Relaxed structures from a DFT study of a neutral Cd atom on Ga's site in clean GaAs(001)-c(4×4)β

They can include metastable forms and reference structures, such as a clean host or a free molecule. Learned potentials proposed many of the starting structures, and made any amorphous part.

A slab (As62CdGa47H12), relaxed in r2SCAN+rVV10 with the first 28 atoms held:
122
Lattice="11.2954 0 0 0 11.2954 0 0 0 32.5" pbc="T T F"
H 3.413 0.589 6
H 9.061 0.589 6
H 5.058 2.235 6
H 10.706 2.235 6
H 0.589 3.413 6
H 6.237 3.413 6
H 3.413 6.237 6
H 9.061 6.237 6
H 5.058 7.882 6
H 10.706 7.882 6
H 0.589 9.061 6
H 6.237 9.061 6
As 4.236 1.412 6.994
As 9.883 1.412 6.994
As 1.412 4.236 6.994
As 7.06 4.236 6.994
As 4.236 7.06 6.994
As 9.883 7.06 6.994
As 1.412 9.883 6.994
As 7.06 9.883 6.994
Ga 0 0 8.406
Ga 5.648 0 8.406
Ga 2.824 2.824 8.406
Ga 8.472 2.824 8.406
Ga 0 5.648 8.406
Ga 5.648 5.648 8.406
Ga 2.824 8.472 8.406
Ga 8.472 8.472 8.406
As 1.419 1.379 9.823
As 7.076 1.356 9.81
As 4.201 4.242 9.832
As 9.865 4.239 9.807
As 1.402 7.027 9.811
As 7.065 7.025 9.825
As 4.196 9.911 9.803
As 9.849 9.888 9.829
Ga 5.644 2.778 11.2
Ga 11.271 2.797 11.216
Ga 11.262 8.438 11.226
Ga 5.596 8.457 11.19
Ga 2.75 5.606 11.259
Ga 8.419 5.567 11.25
Ga 2.763 11.238 11.271
Ga 8.409 11.227 11.282
As 4.203 1.373 12.642
As 9.864 1.367 12.643
As 7.065 4.12 12.618
As 9.835 7.012 12.645
As 4.139 7.095 12.568
As 1.36 4.182 12.682
As 1.349 9.844 12.682
As 6.997 9.812 12.681
Ga 2.78 2.76 14.085
Ga 8.456 2.778 14.059
Cd 5.609 5.64 14.085
Ga 11.239 5.607 14.083
Ga 2.796 8.441 14.058
Ga 8.443 8.426 14.093
Ga 5.597 11.25 14.081
Ga 11.255 11.269 14.075
As 1.366 1.358 15.515
As 7.023 1.374 15.473
As 9.832 4.202 15.525
As 1.386 7.012 15.472
As 4.202 9.834 15.525
As 9.854 9.855 15.484
As 4.129 4.123 15.553
As 7.097 7.088 15.606
Ga 5.587 2.755 16.899
Ga 11.261 2.789 16.934
Ga 2.758 5.576 16.903
Ga 11.279 8.435 16.878
Ga 2.788 11.253 16.941
Ga 8.436 11.268 16.886
Ga 8.45 5.637 16.977
Ga 5.647 8.452 16.97
As 9.848 1.346 18.333
As 6.996 4.16 18.321
As 4.168 6.993 18.314
As 1.348 9.841 18.338
As 4.2 1.379 18.362
As 1.384 4.193 18.367
As 9.915 7.05 18.355
As 7.053 9.908 18.362
Ga 8.427 2.762 19.727
Ga 5.526 5.523 19.721
Ga 2.769 8.42 19.726
Ga 8.528 8.521 19.732
Ga 2.786 2.779 19.803
Ga 11.291 5.617 19.767
Ga 5.619 11.288 19.769
Ga 11.26 11.257 19.796
As 7.025 7.019 20.918
As 9.904 4.129 21.094
As 4.132 9.899 21.095
As 1.374 1.368 21.203
As 7.03 1.386 21.216
As 1.391 7.024 21.215
As 4.166 4.162 21.311
As 9.888 9.883 21.317
Ga 8.426 5.61 22.261
Ga 5.616 8.422 22.26
Ga 11.263 2.776 22.648
Ga 2.779 11.256 22.649
Ga 8.544 0.165 22.708
Ga 5.508 2.591 22.709
Ga 2.595 5.503 22.71
Ga 0.171 8.539 22.707
As 7.082 4.327 23.81
As 9.724 6.96 23.795
As 4.333 7.077 23.809
As 6.966 9.718 23.796
As 4.106 1.28 24.239
As 9.943 1.463 24.249
As 1.286 4.102 24.24
As 1.468 9.936 24.251
As 7.939 7.934 25.248
As 8.822 3.398 25.321
As 10.653 5.23 25.315
As 6.125 6.121 25.262
As 3.403 8.815 25.321
As 5.234 10.647 25.315

A slab (As62CdGa47H12), relaxed in r2SCAN+rVV10 with the first 28 atoms held:
122
Lattice="11.2954 0 0 0 11.2954 0 0 0 32.5" pbc="T T F"
H 3.413 0.589 6
H 9.061 0.589 6
H 5.058 2.235 6
H 10.706 2.235 6
H 0.589 3.413 6
H 6.237 3.413 6
H 3.413 6.237 6
H 9.061 6.237 6
H 5.058 7.882 6
H 10.706 7.882 6
H 0.589 9.061 6
H 6.237 9.061 6
As 4.236 1.412 6.994
As 9.883 1.412 6.994
As 1.412 4.236 6.994
As 7.06 4.236 6.994
As 4.236 7.06 6.994
As 9.883 7.06 6.994
As 1.412 9.883 6.994
As 7.06 9.883 6.994
Ga 0 0 8.406
Ga 5.648 0 8.406
Ga 2.824 2.824 8.406
Ga 8.472 2.824 8.406
Ga 0 5.648 8.406
Ga 5.648 5.648 8.406
Ga 2.824 8.472 8.406
Ga 8.472 8.472 8.406
As 1.418 1.378 9.826
As 7.087 1.372 9.809
As 4.201 4.241 9.832
As 9.829 4.251 9.804
As 1.415 7.041 9.812
As 7.064 7.026 9.822
As 4.203 9.874 9.805
As 9.851 9.89 9.829
Ga 5.634 2.771 11.202
Ga 11.251 2.82 11.193
Ga 5.615 8.438 11.214
Ga 11.27 8.448 11.227
Ga 2.741 5.596 11.263
Ga 8.403 5.587 11.269
Ga 2.783 11.222 11.25
Ga 8.415 11.236 11.281
As 4.265 1.305 12.571
As 9.855 1.388 12.644
As 1.286 4.236 12.621
As 4.199 7.021 12.643
As 9.827 7.034 12.641
As 7 4.183 12.68
As 1.367 9.841 12.684
As 7.014 9.809 12.679
Cd 2.79 2.76 14.085
Ga 8.443 2.789 14.082
Ga 5.614 5.631 14.09
Ga 11.224 5.619 14.06
Ga 2.8 8.431 14.084
Ga 8.433 8.419 14.076
Ga 5.604 11.242 14.059
Ga 11.243 11.262 14.091
As 7.012 1.373 15.473
As 9.841 4.2 15.526
As 1.374 7.009 15.474
As 7.031 7.029 15.52
As 9.828 9.835 15.482
As 4.19 9.853 15.524
As 1.296 1.3 15.597
As 4.262 4.27 15.558
Ga 5.622 2.803 16.901
Ga 2.793 5.62 16.908
Ga 5.609 8.432 16.943
Ga 11.271 8.437 16.879
Ga 8.428 11.269 16.885
Ga 11.235 2.763 16.962
Ga 8.422 5.609 16.951
Ga 2.753 11.237 16.966
As 4.193 1.407 18.324
As 1.401 4.195 18.332
As 9.879 7.045 18.324
As 7.039 9.881 18.329
As 9.813 1.341 18.365
As 7.016 4.162 18.361
As 4.159 7.022 18.355
As 1.335 9.818 18.369
Ga 5.522 5.529 19.733
Ga 11.284 5.611 19.728
Ga 8.514 8.516 19.725
Ga 5.604 11.291 19.726
Ga 2.781 2.783 19.794
Ga 8.422 2.756 19.77
Ga 2.755 8.425 19.769
Ga 11.247 11.254 19.804
As 7.02 7.025 20.929
As 9.919 4.134 21.096
As 4.128 9.925 21.095
As 1.369 1.373 21.198
As 7.005 1.369 21.216
As 1.366 7.009 21.216
As 4.156 4.161 21.312
As 9.871 9.877 21.317
Ga 8.43 5.61 22.258
Ga 5.608 8.438 22.257
Ga 8.526 0.158 22.707
Ga 5.491 2.582 22.711
Ga 11.265 2.778 22.654
Ga 2.579 5.495 22.711
Ga 0.153 8.532 22.706
Ga 2.773 11.269 22.655
As 7.075 4.321 23.794
As 9.713 6.958 23.803
As 4.318 7.08 23.792
As 6.953 9.719 23.805
As 9.929 1.462 24.241
As 1.457 9.933 24.242
As 4.093 1.286 24.257
As 1.282 4.098 24.256
As 6.107 6.114 25.243
As 8.808 3.394 25.316
As 10.64 5.224 25.323
As 7.92 7.923 25.252
As 3.388 8.809 25.316
As 5.216 10.643 25.323

A slab (As62CdGa47H12, net moment 0.9 μB), relaxed in r2SCAN+rVV10 with the first 28 atoms held:
122
Lattice="11.2954 0 0 0 11.2954 0 0 0 32.5" pbc="T T F"
H 3.413 0.589 6
H 9.061 0.589 6
H 5.058 2.235 6
H 10.706 2.235 6
H 0.589 3.413 6
H 6.237 3.413 6
H 3.413 6.237 6
H 9.061 6.237 6
H 5.058 7.882 6
H 10.706 7.882 6
H 0.589 9.061 6
H 6.237 9.061 6
As 4.236 1.412 6.994
As 9.883 1.412 6.994
As 1.412 4.236 6.994
As 7.06 4.236 6.994
As 4.236 7.06 6.994
As 9.883 7.06 6.994
As 1.412 9.883 6.994
As 7.06 9.883 6.994
Ga 0 0 8.406
Ga 5.648 0 8.406
Ga 2.824 2.824 8.406
Ga 8.472 2.824 8.406
Ga 0 5.648 8.406
Ga 5.648 5.648 8.406
Ga 2.824 8.472 8.406
Ga 8.472 8.472 8.406
As 1.422 1.373 9.815
As 7.07 1.374 9.82
As 4.2 4.247 9.818
As 9.846 4.245 9.815
As 1.422 7.022 9.82
As 7.068 7.021 9.812
As 4.197 9.894 9.816
As 9.846 9.894 9.82
Ga 5.614 2.791 11.205
Ga 11.26 2.786 11.198
Ga 5.61 8.432 11.195
Ga 11.259 8.436 11.206
Ga 2.757 5.579 11.269
Ga 8.395 5.574 11.257
Ga 2.751 11.225 11.261
Ga 8.401 11.224 11.27
As 4.189 1.372 12.617
As 9.844 1.372 12.625
As 4.199 7.02 12.628
As 9.828 7.013 12.614
As 1.352 4.167 12.659
As 7.002 4.175 12.67
As 1.354 9.821 12.668
As 6.993 9.809 12.659
Ga 11.226 5.597 14.037
Ga 5.581 11.245 14.04
Ga 2.781 2.764 14.063
Ga 8.438 2.773 14.069
Ga 5.595 5.608 14.067
Ga 2.792 8.421 14.068
Ga 8.418 8.401 14.061
Ga 11.242 11.256 14.061
As 7.013 1.34 15.438
As 1.347 7.001 15.432
As 9.827 9.829 15.45
As 1.37 1.356 15.483
As 4.186 4.189 15.467
As 9.855 4.185 15.484
As 7.014 7.001 15.494
As 4.187 9.853 15.483
Ga 5.608 2.755 16.856
Ga 11.264 2.768 16.919
Ga 2.747 5.604 16.858
Ga 8.429 5.583 16.911
Ga 5.589 8.425 16.903
Ga 11.253 8.423 16.855
Ga 2.771 11.249 16.924
Ga 8.421 11.242 16.866
As 7.066 4.091 18.248
As 4.11 7.041 18.238
As 9.857 1.303 18.3
As 4.185 1.394 18.317
As 1.41 4.168 18.322
As 9.871 7.023 18.292
As 1.316 9.838 18.304
As 7.037 9.848 18.299
Ga 8.427 2.711 19.682
Cd 5.408 5.404 19.741
Ga 11.267 5.582 19.698
Ga 2.726 8.405 19.674
Ga 8.521 8.502 19.714
Ga 5.599 11.253 19.697
Ga 2.754 2.733 19.818
Ga 11.24 11.224 19.779
As 7.07 7.028 20.915
As 9.9 4.087 21.049
As 4.114 9.866 21.041
As 1.339 1.313 21.195
As 6.998 1.343 21.163
As 1.374 6.968 21.163
As 9.878 9.851 21.287
As 4.048 4.018 21.436
Ga 8.417 5.568 22.223
Ga 5.589 8.38 22.215
Ga 11.227 2.737 22.632
Ga 2.765 11.203 22.625
Ga 8.499 0.115 22.658
Ga 5.469 2.488 22.718
Ga 2.511 5.433 22.72
Ga 0.139 8.466 22.656
As 4.297 7.006 23.749
As 7.048 4.264 23.751
As 9.708 6.893 23.792
As 6.933 9.664 23.779
As 9.886 1.415 24.209
As 1.457 9.847 24.197
As 4.108 1.165 24.254
As 1.207 4.062 24.264
As 6.086 6.051 25.2
As 7.905 7.87 25.206
As 8.75 3.329 25.291
As 10.58 5.164 25.337
As 3.366 8.716 25.285
As 5.204 10.539 25.322

A slab (As62CdGa47H12, net moment 0.7 μB), relaxed in r2SCAN+rVV10 with the first 28 atoms held:
122
Lattice="11.2954 0 0 0 11.2954 0 0 0 32.5" pbc="T T F"
H 3.413 0.589 6
H 9.061 0.589 6
H 5.058 2.235 6
H 10.706 2.235 6
H 0.589 3.413 6
H 6.237 3.413 6
H 3.413 6.237 6
H 9.061 6.237 6
H 5.058 7.882 6
H 10.706 7.882 6
H 0.589 9.061 6
H 6.237 9.061 6
As 4.236 1.412 6.994
As 9.883 1.412 6.994
As 1.412 4.236 6.994
As 7.06 4.236 6.994
As 4.236 7.06 6.994
As 9.883 7.06 6.994
As 1.412 9.883 6.994
As 7.06 9.883 6.994
Ga 0 0 8.406
Ga 5.648 0 8.406
Ga 2.824 2.824 8.406
Ga 8.472 2.824 8.406
Ga 0 5.648 8.406
Ga 5.648 5.648 8.406
Ga 2.824 8.472 8.406
Ga 8.472 8.472 8.406
As 1.423 1.373 9.818
As 7.066 1.382 9.815
As 4.205 4.241 9.817
As 9.847 4.245 9.819
As 1.414 7.026 9.815
As 7.069 7.023 9.819
As 4.197 9.895 9.816
As 9.85 9.886 9.817
Ga 5.619 2.793 11.219
Ga 11.263 2.787 11.205
Ga 2.754 5.58 11.248
Ga 5.611 8.44 11.203
Ga 11.258 8.431 11.22
Ga 8.404 11.229 11.248
Ga 8.402 5.579 11.269
Ga 2.756 11.226 11.27
As 4.195 1.366 12.636
As 9.846 1.355 12.611
As 4.175 7.025 12.608
As 9.836 7.012 12.641
As 6.992 9.841 12.649
As 1.367 4.172 12.652
As 7.004 4.18 12.682
As 1.355 9.821 12.677
Ga 2.784 2.768 14.071
Ga 8.461 2.763 14.059
Ga 5.58 5.636 14.051
Ga 11.245 5.579 14.06
Ga 2.791 8.417 14.08
Ga 8.405 8.428 14.052
Ga 5.592 11.25 14.08
Ga 11.241 11.256 14.071
As 9.888 4.134 15.45
As 6.953 7.07 15.429
As 1.379 1.35 15.493
As 7.018 1.37 15.471
As 4.192 4.195 15.469
As 1.359 7.006 15.472
As 4.176 9.848 15.516
As 9.829 9.832 15.469
Ga 5.581 2.759 16.891
Ga 11.263 2.766 16.912
Ga 2.765 5.589 16.883
Ga 5.606 8.423 16.922
Ga 11.271 8.449 16.892
Ga 2.768 11.251 16.941
Ga 8.429 11.253 16.883
Cd 8.409 5.609 16.978
As 9.834 1.343 18.323
As 4.172 1.386 18.334
As 1.386 4.19 18.329
As 4.161 6.984 18.315
As 1.343 9.853 18.341
As 7.04 9.862 18.32
As 6.903 4.081 18.408
As 9.942 7.12 18.401
Ga 8.394 2.725 19.747
Ga 0 5.632 19.747
Ga 2.755 8.412 19.725
Ga 5.609 11.27 19.725
Ga 2.766 2.782 19.8
Ga 5.485 5.495 19.755
Ga 8.531 8.536 19.755
Ga 11.239 11.259 19.8
As 7.011 7.013 20.907
As 9.896 4.128 21.063
As 4.127 9.896 21.077
As 7.012 1.336 21.226
As 1.356 1.372 21.201
As 1.392 7.012 21.226
As 4.122 4.153 21.342
As 9.87 9.901 21.342
Ga 8.417 5.602 22.245
Ga 5.607 8.415 22.255
Ga 11.238 2.784 22.643
Ga 2.768 11.25 22.637
Ga 8.522 0.153 22.743
Ga 5.491 2.572 22.701
Ga 2.571 5.499 22.743
Ga 0.154 8.53 22.702
As 7.069 4.315 23.792
As 9.706 6.952 23.79
As 4.319 7.073 23.807
As 6.949 9.702 23.808
As 4.093 1.266 24.236
As 1.458 9.93 24.24
As 9.925 1.475 24.253
As 1.251 4.098 24.255
As 8.794 3.399 25.325
As 10.623 5.23 25.327
As 6.109 6.101 25.251
As 7.922 7.912 25.252
As 3.384 8.807 25.322
As 5.214 10.635 25.321

A slab (As62CdGa47H12), relaxed in r2SCAN+rVV10 with the first 28 atoms held:
122
Lattice="11.2954 0 0 0 11.2954 0 0 0 32.5" pbc="T T F"
H 3.413 0.589 6
H 9.061 0.589 6
H 5.058 2.235 6
H 10.706 2.235 6
H 0.589 3.413 6
H 6.237 3.413 6
H 3.413 6.237 6
H 9.061 6.237 6
H 5.058 7.882 6
H 10.706 7.882 6
H 0.589 9.061 6
H 6.237 9.061 6
As 4.236 1.412 6.994
As 9.883 1.412 6.994
As 1.412 4.236 6.994
As 7.06 4.236 6.994
As 4.236 7.06 6.994
As 9.883 7.06 6.994
As 1.412 9.883 6.994
As 7.06 9.883 6.994
Ga 0 0 8.406
Ga 5.648 0 8.406
Ga 2.824 2.824 8.406
Ga 8.472 2.824 8.406
Ga 0 5.648 8.406
Ga 5.648 5.648 8.406
Ga 2.824 8.472 8.406
Ga 8.472 8.472 8.406
As 1.439 1.372 9.805
As 7.066 1.378 9.829
As 9.849 4.241 9.825
As 4.18 4.251 9.812
As 1.416 7.025 9.827
As 7.063 7.042 9.806
As 4.202 9.89 9.821
As 9.851 9.873 9.813
Ga 5.605 2.818 11.201
Ga 11.28 2.774 11.193
Ga 5.621 8.448 11.214
Ga 11.264 8.436 11.227
Ga 2.752 5.586 11.282
Ga 8.39 5.596 11.25
Ga 2.768 11.234 11.271
Ga 8.429 11.224 11.259
As 9.915 1.318 12.57
As 4.203 1.374 12.642
As 6.946 4.24 12.618
As 4.189 7.044 12.64
As 9.837 7.01 12.645
As 1.339 4.177 12.684
As 1.378 9.816 12.682
As 7.003 9.834 12.679
Ga 11.265 11.262 14.049
Ga 2.785 2.774 14.073
Cd 8.468 2.792 14.096
Ga 5.596 5.632 14.051
Ga 11.244 5.619 14.102
Ga 2.804 8.432 14.083
Ga 8.432 8.422 14.075
Ga 5.584 11.246 14.095
As 1.365 1.376 15.503
As 4.198 4.2 15.47
As 1.384 7.032 15.486
As 7.024 7.011 15.507
As 4.185 9.835 15.536
As 9.837 9.859 15.468
As 6.947 1.306 15.556
As 9.911 4.278 15.626
Ga 5.579 2.765 16.899
Ga 2.781 5.596 16.886
Ga 5.63 8.423 16.942
Ga 11.259 8.457 16.877
Ga 8.417 11.248 16.903
Ga 2.771 11.271 16.94
Ga 11.292 2.809 16.963
Ga 8.441 5.646 16.976
As 9.847 1.346 18.324
As 6.991 4.167 18.32
As 4.168 6.996 18.324
As 1.336 9.854 18.337
As 4.17 1.411 18.362
As 1.436 4.2 18.372
As 9.88 7.085 18.354
As 7.048 9.858 18.357
Ga 8.427 2.762 19.716
Ga 5.528 5.525 19.731
Ga 11.287 5.627 19.727
Ga 2.759 8.431 19.721
Ga 5.611 11.286 19.727
Ga 2.79 2.789 19.842
Ga 8.522 8.527 19.771
Ga 11.252 11.269 19.8
As 7.02 7.017 20.938
As 9.911 4.136 21.072
As 4.127 9.913 21.081
As 1.365 1.375 21.216
As 7.022 1.379 21.194
As 1.377 7.031 21.2
As 4.175 4.171 21.332
As 9.886 9.899 21.331
Ga 8.436 5.607 22.26
Ga 5.607 8.435 22.259
Ga 11.254 2.79 22.647
Ga 8.534 0.179 22.708
Ga 5.516 2.587 22.709
Ga 2.585 5.516 22.704
Ga 0.168 8.543 22.709
Ga 2.78 11.263 22.65
As 7.09 4.323 23.807
As 9.721 6.966 23.796
As 4.321 7.09 23.804
As 6.959 9.727 23.795
As 4.11 1.284 24.242
As 9.933 1.478 24.247
As 1.278 4.116 24.238
As 1.468 9.942 24.249
As 6.115 6.118 25.247
As 7.928 7.935 25.243
As 8.819 3.409 25.333
As 10.65 5.24 25.322
As 3.399 8.821 25.327
As 5.231 10.65 25.321
